DFT results

1. Ag10Te in P4/nmm: r2SCAN+rVV10 calculated bandgap 0.0 eV
2. tetragonal ZrSn$_{2}$O$_{6}$ in P4$_{2}$/mnm, #136: HSE06 magnetic moment per atom 0.0 μ_B/atom
3. Sr3LuScO6 in Cmcm, (111) surface: r2SCAN VBM depth below vacuum 4.5 eV
4. orthorhombic La$_{2}$BiO$_{2}$ in Cmcm, #63: r2SCAN+rVV10 incompressibility 64 GPa
5. monoclinic MgNiIr$_{5}$CdB$_{2}$(10$\bar{1}$) slab in P2/m, #10, spin-unpolarized: r2SCAN surface energy per unit area 2.1 J/m²
6. YB3O6 in C2/c, (001) surface: r2SCAN+rVV10 VBM depth below vacuum 6.8 eV
7. ErCu2Al3 in P6/mmm: r2SCAN formation energy from the elements -0.5 eV/atom
8. tetragonal BaHf2Pd4Sr in P4/mmm, face: (0 0 1): a learned potential, on slabs that it relaxed and DFT didn't average surface energy of the equilibrium crystal shape from slabs relaxed with a machine-learned potential rather than DFT 0.94 J/m², area fraction of the dominant facet family in the Wulff shape (MLIP-relaxed slabs, no DFT relaxation) 41 %, flatness of the Wulff polyhedron based on surface slabs relaxed only with a machine-learned force field 1.29, elongation of the equilibrium crystal shape from slabs relaxed with a machine-learned potential rather than DFT 1, Wulff particle sphericity Ψ (surface slabs relaxed by a machine-learning force field, not DFT) 0.88, area fraction of {001} facets in the Wulff shape (MLIP-relaxed slabs, no DFT relaxation) 34 %
9. tetragonal Hf$_{2}$OsSi$_{2}$(111) slab in P4/mbm, #127: r2SCAN surface energy per unit area 2.2 J/m²
10. monoclinic Rb$_{3}$Lu$_{2}$Sc$_{7}$Te$_{12}$ in C2/m, #12: r2SCAN+rVV10 specific surface energy of the easiest face in its most favourable termination 0.42 J/m², work function Φ for the most stable facet and termination 0.88 eV
11. Sc2In2S in R-3m: r2SCAN magnetic moment per atom 0.0 μ_B/atom
12. trigonal aluminum vanadate in P3$_{1}$21, #152: r2SCAN calculated bandgap 4.0 eV